Calculated properties

We ran HSE03 on IrPd7 (Fm-3m) (remark: doubtful) and found that its density of states within about 0.2 eV of the Fermi level is 1.342 states/eV per atom. We ran SevenNet-l3i5 (machine-learned potential) on half-Heusler IrTaGe (remark: without LO-TO splitting) and found that its highest zone-center phonon is 175 cm-1. We ran Stillinger-Weber (force field) on CdHgSe2 (Cm) (-1.5% biaxial strain in the (001) plane) and found that its lowest optical phonon at the zone centre (negative if imaginary) is 52.93 cm⁻¹. When LuO₃ (Cmcm) (+2% biaxial strain in the (001) plane, other dimensions held) is calculated with DFT-PBEsol, the density of states within about 0.2 eV of the Fermi level is 1.134 states/eV per atom, the energy relative to the unstrained cell is 5.456 meV/atom and the mean in-plane stress, positive in tension is 3.747 GPa.